Calculated properties

Task: estimate the mBJ result for trigonal Zr2PtS6 [P-31m] ((0001) biaxial strain, ε = +2%).
Answer: median optical transition energy E_med 4.250 eV

Task: estimate the PBEsol result for MgVF5 [C2/c].
Answer: maximum site-projected spin moment 1.862 μ_B